{"compound": "K4PtAs2", "space_group": "R-3m", "method": "r²SCAN+rVV10 shifted to the HSE06 gap", "refractive index at a wavelength of 589 nm": 1.53}